DFT results

## HfO2 (space group Pca21), La on Hf's site next to interstitial H, charge +1, spin 1/2, about C1 symmetry, nucleus: Hf with 7 O at 2.02 to 2.29 Å, 2.09 Å from the atom with the most spin
r2SCAN on HSE06 geometries results
remark: a lower, rearranged state exists; the electron may be partly the host's own; the isotropic part lacks core polarization
A$_{iso}$(¹⁷⁷Hf): -21.6 MHz
dipolar ¹⁷⁷Hf hyperfine coupling constant T (A∥ = a$_{iso}$ + 2T): -0.90 MHz